Calculated properties

According to PBE, TiGeO4 [No. 65] has an average volume per atom of 10.3 Å^3/atom.
At the r2SCAN level, Ta2Ge [No. 164] shows an average DOS within approximately ±0.2 eV of the Fermi level of 0.388 states/eV per atom and a Fermi-surface average of vF of 3.895 10⁵ m/s.
According to LAK, AuAg12In3 [No. 47] (+1.6% [010] uniaxial strain) has an average DOS within approximately ±0.4 eV of the Fermi level of 0.273 states/eV per atom.
According to PBE, HfTiN [Pmn21] (remark: doubtful: the average over energy may be far from the value at the Fermi level itself, and can even change the other way) has an average DOS within approximately ±0.2 eV of the Fermi level of 0.467 states/eV per atom.
At the SevenNet-l3i5 (machine-learned potential) level, ordered Cs0.5K0.5SnCl3 [No. 123] (remark: without LO-TO splitting) shows a top zone-centre optical mode of 215 cm^-1.
According to PET-OMat-S (machine-learned potential), a two-dimensional (2D) nanosheet of Sb2SeTe2 (+1% uniaxial strain along the shortest lattice vector) has an elastic strain energy of 0.444 meV per atom and a σ2D (uniaxial, tensile positive) of 0.442 N/m.
At the PBEsol level, ordered ZnSe0.2Te0.8 [No. 160] shows a harmonic mean of the directional hole effective masses of 0.190 m0.
At the LDA+SOC level, LiIn3As2Se2 [No. 115] (remark: doubtful: the gap is so narrow that the bands may be crossed or inverted) shows a calculated bandgap energy of 0.07 eV.
At the MACE-MPA-0 (machine-learned potential) level, GeSnO4 [Cmmm] shows an average volume per atom of 11.1 Å^3/atom.
According to LDA, Ge2Ga2S5 [No. 164] has an average volume per atom of 18.2 Å^3/atom.
At the PBE+D3(BJ) level, vanadium(IV) selenide [No. 164] shows an average volume per atom of 18.8 Å^3/atom.
At the r2SCAN+D3(BJ) level, AlB3N3As [P3m1] (at 2 GPa) shows a calculated bandgap energy of 0.00 eV.
According to MACE-MPA-0+D3(BJ) (machine-learned potential), ScPb2TaO6 [No. 123] has a ΔHf of -2.54 eV per atom.
At the LDA level, SrIn2Al2 [No. 44] shows an average DOS within approximately ±0.2 eV of the Fermi level of 0.248 states/eV per atom.
At the GW (G0W0@PBEsol) level, WCrS2Se2 [No. 156] ([11-20]–[0001] shear strain: +3.38%) shows a calculated bandgap energy of 0.78 eV.
At the PBE level, Ba2TiSnO6 [No. 123] shows a ΔHf of -2.62 eV per atom.
According to PBEsol, Ge3SiO8 [R-3] (+2.4% biaxial strain in the (0001) plane, other dimensions held) has an elastic strain energy of 18.01 meV per atom and an average in-plane stress (tensile positive) of 14.16 GPa.
At the r2SCAN0 level, Ga5InP6 [No. 156] (in the Ga5InAs6 lattice) shows a calculated minimum direct energy gap of 2.238 eV.
According to PET-OMat-S (machine-learned potential), WTiSi2 [No. 166] has an average volume per atom of 16.1 Å^3/atom.
At the LDA level, CZGSe [No. 82] ((100) in-plane biaxial strain of -4.5%) shows an average in-plane stress (tensile positive) of -4.413 GPa.
At the PBE+D3 level, BaSr2Sb2 [No. 36] (remark: doubtful: it relaxed to a cell whose proportions differ from the given one's by over 8%) shows a ΔHf of -1.04 eV per atom.
At the PBEsol level, HfRhGe [P-62m] shows an average DOS within approximately ±0.2 eV of the Fermi level of 0.653 states/eV per atom.
According to GFN1-xTB (tight binding), PbSi4C5 [No. 160] ((0001) in-plane biaxial strain of -3.6%) has a calculated bandgap energy of 1.54 eV.
At the rev-vdW-DF2 level, a two-dimensional (2D) nanosheet of gallium(II) telluride (biaxial strain ε∥ = +0.75%) shows an ionization potential (IP) of 5.36 eV.